DFT results

Calculations on MgSiO3 post-perovskite with DFT (r2SCAN) yield a density-of-states mass of conduction electrons of 0.40 m_e, an electron effective density of states (Nc) at 300 K of 6.4e+18 cm⁻³, an energy distance from the lowest conduction band to the next of 2.19 eV, a hole effective mass mh* of 2.6 m_e, an effective hole mass for density of states calculations of 6.9 m_e and a VB effective density of states at 300 K of 4.5e+20 cm⁻³.
With r2SCAN+U, we obtain for Ti6BaO12 in P-1, no. 2 a density-of-states mass of conduction electrons of 3.7 m_e, an electron effective density of states (Nc) at 300 K of 1.8e+20 cm⁻³, a splitting between the lowest CB and the next like-spin CB of 0.04 eV, a separation between Ec↑ and Ec↓ of 0.09 eV, a hole effective mass mh* of 7.8 m_e and an effective hole mass for density of states calculations of 7.1 m_e.
With r2SCAN+rVV10, we obtain for Ga2AgRbCl8 in P-3, no. 147 a density-of-states mass of conduction electrons of 0.47 m_e, an electron effective density of states (Nc) at 300 K of 8e+18 cm⁻³, an energy distance from the lowest conduction band to the next of 0.97 eV, a hole effective mass mh* of 7.7 m_e, an effective hole mass for density of states calculations of 12 m_e and a VB effective density of states at 300 K of 9.9e+20 cm⁻³.
Calculations on MoSe3SBr in P-1, no. 2 with r2SCAN+rVV10 yield a density-of-states mass of conduction electrons of 1.4 m_e, an electron effective density of states (Nc) at 300 K of 4.3e+19 cm⁻³, an energy distance from the lowest conduction band to the next of 0.47 eV, a hole effective mass mh* of 1.8 m_e, an effective hole mass for density of states calculations of 2.1 m_e and a VB effective density of states at 300 K of 7.7e+19 cm⁻³.
With r2SCAN+U, we obtain for CoBO3 in P-1, no. 2 a density-of-states mass of conduction electrons of 24 m_e, an electron effective density of states (Nc) at 300 K of 2.9e+21 cm⁻³, a splitting between the lowest CB and the next like-spin CB of 0.00 eV, a hole effective mass mh* of 3.7 m_e, an effective hole mass for density of states calculations of 7.6 m_e and a VB effective density of states at 300 K of 5.3e+20 cm⁻³.
Calculations on Ca2PO3N in Pnma with DFT (r2SCAN) yield a density-of-states mass of conduction electrons of 0.62 m_e, an electron effective density of states (Nc) at 300 K of 1.2e+19 cm⁻³, an energy distance from the lowest conduction band to the next of 0.22 eV, a hole effective mass mh* of 1.3 m_e, an effective hole mass for density of states calculations of 2.7 m_e and a VB effective density of states at 300 K of 1.1e+20 cm⁻³.
Calculations on MnCdTl2Cl6 in R-3, no. 148 with r2SCAN+U+rVV10 yield a density-of-states mass of conduction electrons of 0.50 m_e, an electron effective density of states (Nc) at 300 K of 8.9e+18 cm⁻³, a splitting between the lowest CB and the next like-spin CB of 0.78 eV, a hole effective mass mh* of 0.85 m_e, an effective hole mass for density of states calculations of 1.8 m_e and a VB effective density of states at 300 K of 5.9e+19 cm⁻³.
With DFT (r2SCAN), we obtain for CsK2MgF5 in Immm a density-of-states mass of conduction electrons of 0.60 m_e, an electron effective density of states (Nc) at 300 K of 1.2e+19 cm⁻³, an energy distance from the lowest conduction band to the next of 1.90 eV, a hole effective mass mh* of 9.7 m_e, an effective hole mass for density of states calculations of 17 m_e and a VB effective density of states at 300 K of 1.8e+21 cm⁻³.
With DFT (r2SCAN), we obtain for UKBS4 in P21/m, no. 11 a density-of-states mass of conduction electrons of 3.4 m_e, an electron effective density of states (Nc) at 300 K of 1.6e+20 cm⁻³, a splitting between the lowest CB and the next like-spin CB of 0.10 eV, a separation between Ec↑ and Ec↓ of 0.86 eV, a hole effective mass mh* of 8.3 m_e and an effective hole mass for density of states calculations of 8.3 m_e.
Calculations on CsHoSe2O8 in P-3, no. 147 with DFT (r2SCAN) yield a density-of-states mass of conduction electrons of 0.61 m_e, an electron effective density of states (Nc) at 300 K of 1.2e+19 cm⁻³, an energy distance from the lowest conduction band to the next of 1.14 eV, a hole effective mass mh* of 9.8 m_e, an effective hole mass for density of states calculations of 17 m_e and a VB effective density of states at 300 K of 1.7e+21 cm⁻³.
Calculations on C10H7BrN2O2 in P-1, no. 2 with r2SCAN+rVV10 yield a density-of-states mass of conduction electrons of 4.9 m_e, an electron effective density of states (Nc) at 300 K of 2.7e+20 cm⁻³, an energy distance from the lowest conduction band to the next of 0.08 eV, a hole effective mass mh* of 6.6 m_e, an effective hole mass for density of states calculations of 8.3 m_e and a VB effective density of states at 300 K of 6e+20 cm⁻³.
Calculations on NH4HS2O7 in P21/c, no. 14 with r2SCAN+rVV10 yield a density-of-states mass of conduction electrons of 0.61 m_e, an electron effective density of states (Nc) at 300 K of 1.2e+19 cm⁻³, an energy distance from the lowest conduction band to the next of 0.70 eV, a hole effective mass mh* of 24 m_e, an effective hole mass for density of states calculations of 15 m_e and a VB effective density of states at 300 K of 1.5e+21 cm⁻³.
With r2SCAN+rVV10, we obtain for KSeH in P21/m, no. 11 a density-of-states mass of conduction electrons of 0.38 m_e, an electron effective density of states (Nc) at 300 K of 5.8e+18 cm⁻³, an energy distance from the lowest conduction band to the next of 0.41 eV, a hole effective mass mh* of 1.5 m_e, an effective hole mass for density of states calculations of 1.8 m_e and a VB effective density of states at 300 K of 6.3e+19 cm⁻³.
With r2SCAN+rVV10, we obtain for Rb4ICl3 in I4/mmm, no. 139 a density-of-states mass of conduction electrons of 0.41 m_e, an electron effective density of states (Nc) at 300 K of 6.5e+18 cm⁻³, an energy distance from the lowest conduction band to the next of 0.84 eV, a hole effective mass mh* of 1.9 m_e, an effective hole mass for density of states calculations of 7.2 m_e and a VB effective density of states at 300 K of 4.8e+20 cm⁻³.
With DFT (r2SCAN), we obtain for ScRbS2 in R-3m, no. 166 a density-of-states mass of conduction electrons of 1.8 m_e, an electron effective density of states (Nc) at 300 K of 6.1e+19 cm⁻³, an energy distance from the lowest conduction band to the next of 1.51 eV, a hole effective mass mh* of 0.77 m_e, an effective hole mass for density of states calculations of 1.7 m_e and a VB effective density of states at 300 K of 5.5e+19 cm⁻³.
Calculations on TiRbCsF6 in P312, no. 149 with DFT (r2SCAN) yield a density-of-states mass of conduction electrons of 41 m_e, an electron effective density of states (Nc) at 300 K of 6.6e+21 cm⁻³, an energy distance from the lowest conduction band to the next of 0.00 eV, an effective hole mass for density of states calculations of 19 m_e, a VB effective density of states at 300 K of 2.2e+21 cm⁻³ and an energy separation between the two highest valence bands of 0.00 eV.